DFT results

formula	symmetry	system	functional	remark	result
bimolecular oxidative-addition reaction between IrH(CO)3(g) and NH3(g) producing IrH2(NH2)(CO)3(g)	-	-	CCSD(T)//ωB97X-D3(BJ)	the same calculation in ωB97M-V missed its lab check on activation energies; its basis overbinds saddles with such heavy atoms, so the barrier is probably too low	activation enthalpy at 298 K (from separated reactants, singlet path) 122.3 kJ/mol
substitutional F on the O site in amorphous In-Ga-O (In:Ga = 3:1)	-	charge -1, as a fluoride ion, with two electrons trapped near it, with F bonded to Ga at 2.01 Å, In at 2.24 Å, In at 2.30 Å	r2SCAN	a learned potential made the glass; in a larger cell the conduction band may take its electrons	highest harmonic wavenumber of the defect's atoms, with the host held 374 cm-1; Bader charge of that F -0.82 e
amorphous SiO2 with 4.1×10¹⁴ OH/cm²	-	reaction O-H* + Ru(EtCp)2 → O-Ru(EtCp)* + EtCpH (Ru(EtCp)2 = bis(ethylcyclopentadienyl)ruthenium) at a full inhibitor layer of (dimethylamino)trimethylsilane (bound by SiMe3(NMe2) + H* → SiC3H9* + C2H7N; 2.8 per nm²), 1.45 nm² cell, gas at 10 Pa	transition-state theory on HSE06-D3(BJ)//r²SCAN+rVV10	not checked against measurements; a higher saddle may lie on the way; an unconfirmed saddle; one patch of a glass that a learned potential made; the slab has a lower form; with estimated vibrations	Arrhenius activation energy of the reaction from the adsorbed state (250 °C) 4.46 eV; log10 of the rate constant of the reaction from the adsorbed state in s⁻¹ (250 °C) -31.9; log10 of the reverse rate constant in s⁻¹ (250 °C) 6.3; log10 of the reaction probability per collision (250 °C) -44.6
gaseous Co(SiH3)⁺	-	quartet, cation of: (silyl)cobalt	ωB97X-D3(BJ)	-	Co-Si distance 2.461 Å
abstraction reaction ZnCl2 + SiCl3 → ZnCl + SiCl4 in the gas phase	-	-	PBE0-D3(BJ)//ωB97X-D3(BJ)	-	reaction enthalpy at 298 K -27.7 kJ/mol
layered hexagonal (held flat) Al0.67Sc0.33N with La on 16.7% of the cation sites	-	clamped to the wurtzite phase's (0001) plane at 0% biaxial strain, one quasi-random Al24Sc16La8N48 cell	r²SCAN+rVV10	-	mean Bader charge of Al 2.48 e; mean Bader charge of Sc 1.86 e; mean Bader charge of La 1.77 e; mean Bader charge of N -2.16 e
low-density amorphous InGaZnO4 (5.24 g/cm³)	-	Ga atom (bonded to 5 O at 1.84 to 2.33 Å), defect-free, quenched sample 7	LAK on r²SCAN geometries	such values missed their lab check; a learned potential made the glass	quadrupole coupling C_Q of ⁷¹Ga 19.1 MHz
amorphous HfO2 with 6.7 OH per nm²	-	HfI4 adsorbed on a full inhibitor layer of bis(dimethylamino)dimethylsilane (bound by SiMe2(NMe2)2 + H* → SiC4H12N* + C2H7N; 1.7 per nm²), less one molecule per cell,, 1.19 nm² cell, gas at 10 Pa	transition-state theory on HSE06-D3(BJ)//r²SCAN+rVV10	not checked against measurements; one patch of a glass that a learned potential made; with estimated vibrations	log10 of the equilibrium fractional coverage by the intact molecule, ignoring reactions (250 °C) 0.0
β-silicon nitride	-	Sn on the Si site (Sn_Si), net spin 1 μB at charge -1 and 0 μB at charge -2	DD-r²SCAN	one charge is never the lowest (negative U); it has rearranged away from the named sites	mass-weighted displacement ΔQ between the charge states (-1/-2) 15.40 amu^½ Å; largest displacement of an atom between the charge states (-1/-2) 1.37 Å
amorphous InGaZnO_x (In/Ga/Zn molar ratio 2/1/1)	-	O atom (bonded to 2 In and 1 Ga; 2.40 Å from the defect) at interstitial H (charge +1; as a hydroxyl; nearest metals Ga at 2.5 Å, In at 2.7 Å, In at 3.0 Å, In at 3.3 Å and Zn at 3.5 Å)	HSE06 on r²SCAN geometries	such values missed their lab check; a learned potential made the glass	quadrupole coupling C_Q of ¹⁷O 4.99 MHz
wurtzite GaN with Mg on 33.3% of the cation sites and Nb on 16.7% of the cation sites	-	stress-free, one quasi-random Ga24Mg16Nb8N48 cell, uniform polarization reversal through the layered hexagonal structure	r²SCAN+rVV10	not checked against measurements	switching barrier 116.2 meV per formula unit; energy of the reversed state relative to the start, with the dopants left in place -6.6 meV per formula unit; spontaneous polarization (half the charge switched along c) 117.9 μC/cm²
α-Al2O3	R-3c	F on O's site next to a vacancy of O, charge -1, atom: Al with 3 O at 1.96 to 2.12 Å and 1 Al at 2.46 Å, 1.2 Å from the defect	r²SCAN ΔSCF	such values missed their lab check, which had only other elements	core-level Al 2p binding-energy shift (relative to the perfect crystal) -2.78 eV; initial-state part of the Al 2p shift (relative to the perfect crystal) -1.89 eV; final-state (screening) part of the Al 2p shift (relative to the perfect crystal) -0.89 eV
adsorbate-free Ir(111)	-	C atom (bonded to H and 2 C, and to 2 Ir of the surface; C-C 1.47 to 1.51 Å, C-surface Ir 2.21 to 2.54 Å) of intact adsorbed CoCp2, coverage 0.98 per nm²	r²SCAN on r²SCAN+rVV10 geometries	partly dissociated, with a bond stretched by over 18%	Bader charge of C (ground state) -0.14 e; Bader charge of C (with the core hole, counting its charge) -1.09 e; adsorbate's gain of Bader electrons with the core hole (which overstates the charge transfer) 0.92
the reaction SiClI2* → SiClI* + I* on Si-terminated C49-TiSi2(021) (axes a < c < b)	-	-	rev-vdW-DF2	not checked against measurements; the surface itself rearranges; an adsorbate has partly split	reaction energy (each species adsorbed separately) -0.56 eV
acac ligand loss from Al(C2H5)(acac)* to give Al(C2H5)* and acac* on CoAl(110) with Al/Co termination	-	acac: acetylacetonate	harmonic transition-state theory on r²SCAN+rVV10//rev-vdW-DF2	the same calculation in rev-vdW-DF2 missed its lab check on barriers; the program warned about an electronic state; the saddle has no imaginary mode on a rigid slab; DFT didn't follow the whole path; the slab's lower magnetic state isn't used	log10 of the forward rate constant in s⁻¹ (200 °C) 4.6; log10 of the forward rate constant in s⁻¹ (300 °C) 6.2; log10 of the forward rate constant in s⁻¹ (400 °C) 7.3
reaction [Zn(H2O)6]²⁺ + H2PO2⁻ ⇌ [Zn(H2PO2)(H2O)5]⁺ + H2O in aqueous solution	-	ligand, in any protonation state: hypophosphite	ωB97M-V/SMD//B3LYP-D4 with 12 explicit outer waters	this method missed its lab check; the method's mean absolute error on like measurements is 1.8 log units	log10 of the binding constant at 25 °C 1.4; standard Gibbs energy of reaction at 25 °C -8.1 kJ/mol
H-Si(110) surface with each top Si atom singly terminated	-	etch step (*Si)SiF3 + H2O(g) → *SiH + SiF3(OH)(g) (H2O breaking the last Si-Si back bond; once the site has reacted with 2 HF), 1.25 nm² cell	r²SCAN+rVV10	not checked against measurements; may include the relief of strain in an etched pit	reaction energy (from the separated reactants to the separated products) -2.25 eV; reaction energy (from the separated reactants to the adsorbed products, before desorption) -2.57 eV; desorption energy of the gaseous product 0.32 eV
H-terminated Si(001)-(2×1) with a subsurface Ge neighbour (one atom, just below the reaction site)	-	reaction SiH4(g) + H* → SiH3* + H2(g) (exchange with a surface group; the molecule's Si atom gives one of its own H atoms to the leaving group, and takes the surface's) at a surface Si atom, 2.36 nm² cell	rev-vdW-DF2//r²SCAN+rVV10	not checked against measurements	adsorption energy before reaction (negative if bound) -0.20 eV; reaction energy (from the separated reactants to the separated products) -0.21 eV; reaction energy (from the separated reactants to the adsorbed products, before desorption) -0.24 eV; desorption energy of the gaseous product 0.03 eV
InAl7N8	Cm	Ru on Al's site, an ordered alloy, on the 4b site with 4 N neighbours at a mean 1.90 Å	r2SCAN	the spin is unsure	unpaired electrons (charge +3) 2; unpaired electrons (charge +2) 1; unpaired electrons (charge +1) 0.0; unpaired electrons (charge 0) 1; unpaired electrons (charge -2) 3; local moment on the Ru atom (charge +3, in its PAW sphere) 1.08 μB
a Si dangling bond (backed by two Si and one O) near the interface of HfSiO4 on Si(001)	-	0.7 Å into the Si from interface 1, the upper (001) face of Si against HfSiO4	HSE06	one site in one model; this method failed its lab check	effective correlation energy U (charge 0) 0.70 eV
gas-phase dissociation Ir(C5Me5)(CO) → Ir(C5Me5) + CO	-	-	ωB97M-V//ωB97X-D3(BJ)	not checked against measurements; far from the other functionals; a ground state's spin is unsure	bond dissociation energy at 0 K 2.78 eV
the reaction CuCl* + H* → Cu* + HCl* on Cu(111)	-	-	harmonic transition-state theory on rev-vdW-DF2	this method missed its lab check on barriers; only an estimate, as no saddle converged	log10 of the forward rate constant in s⁻¹ (200 °C, per site at unit coverages) 1.8; log10 of the forward rate constant in s⁻¹ (300 °C, per site at unit coverages) 4.1; log10 of the forward rate constant in s⁻¹ (400 °C, per site at unit coverages) 5.6; log10 of the backward rate constant in s⁻¹ (300 °C, per site at unit coverages) 12.4
gallium nitride	-	B-vacancy pair (B_Ga–V_Ga), charge -3, C1 symmetry, local vibrational mode: the 5th highest of 6 found about its light atoms, in a phonon gap	r2SCAN	its lab check passed, but had no case like this; the defect has a further local mode, which wasn't calculated; further local modes may be missing	isotope shift of the harmonic wavenumber (¹⁰B in place of ¹¹B at the defect's B) 8.1 cm-1
an extra Mo atom in silicon-rich hydrogenated amorphous silicon nitride (SiN:H) with 13% H	-	mean over cells' lowest sites	PBEsol on r²SCAN geometries	not checked against measurements; the glass is a bond-switching model; charge or spin leaves the guest in some cells; an electronic state is unsure; this method may prefer other sites; inside a band	transition level above valence band (+4/+3) -1.79 eV
gas-phase reaction Ti(NMe2)3(OMe) → Ti(NMe2)3 + OMe	-	-	a collision-limit estimate on PBE0-D3(BJ)	not checked against measurements	log10 of an upper bound on the high-pressure rate constant in s⁻¹ (200 °C) -27.8; log10 of an upper bound on the high-pressure rate constant in s⁻¹ (300 °C) -19.8; log10 of an upper bound on the high-pressure rate constant in s⁻¹ (400 °C) -14.1
gas-phase dissociative ionization e⁻ + TaF5(NCMe) → TaF4(NCMe)⁺ + F + 2 e⁻	-	NCMe: acetonitrile	ωB97M-V//ωB97X-D3(BJ)	not checked against measurements	thermochemical threshold energy at 0 K 12.29 eV
Ru	P63/mmc	free-standing 0.7 nm thick (10-10) film, 6 atomic layers, both faces Ru-terminated and cut 0.78 Å above the next layer, with 8.7 Cl atoms/nm² adsorbed in an ordered layer on the top face	r2SCAN	not checked against measurements; magnetic here, unlike the bulk, perhaps spuriously; the adsorbed atoms are so close that they probably repel and overlap	adsorption energy per Cl atom (against ½ Cl2, negative if bound, without zero-point energy) -1.69 eV
cubic cobalt disilicide	Fm-3m	shear displacement of 1/2[1-10] across the (111) slip plane, between atomic planes 0.77 Å apart, between its closer planes	RPBE on r²SCAN geometries	not checked against measurements	unstable stacking fault energy (also relaxed sideways) 2095 mJ/m²
Si–O bond rupture in the Si(OSiH3)2(NH2)-OSiH3 cluster model of silicon oxynitride on acid hydrolysis by H3O⁺ in aqueous medium	-	3 further explicit waters, etchant at 1 mol/L, associative path	B3LYP-D4/C-PCM	this method missed its lab check	Gibbs energy rise at 25 °C (between the two points that set ωB97M-V's barrier) 33.3 kJ/mol
clean tungsten (110) surface	-	methoxo(methyl)bis(methylcyclopentadienyl)hafnium adsorbed on a full inhibitor layer of bis(dimethylamino)dimethylsilane (bound by SiMe2(NMe2)2 → SiC4H12N* + C2H6N*; 1.3 per nm²), 1.48 nm² cell	r²SCAN+rVV10	not checked against measurements	molecular adsorption energy (negative if bound) -0.79 eV
amorphous InGaZnO_x (In/Ga/Zn molar ratio 2/3/1)	-	Zn atom (bonded to 4 O; to 5 O without the defect; 2.63 Å from the defect) at an O vacancy holding one H (charge -1; as H on metal; the missing O was bonded to 1 In, 2 Ga and 1 Zn; nearest metals Zn at 1.5 Å, Ga at 1.8 Å, Ga at 2.1 Å, Zn at 2.6 Å and In at 3.6 Å)	HSE06 on r²SCAN geometries	such values missed their lab check; a learned potential made the glass; metals trap two of the electrons, and in HSE06 such forms are almost never as stable as charge +1	quadrupole coupling C_Q of ⁶⁷Zn 35.2 MHz
monoclinic HZO	Pc	C hopping between interstitial positions, an ordered alloy, path: the lowest for long-range travel along one line, charge +4	HSE06	not checked against measurements	migration barrier 1.03 eV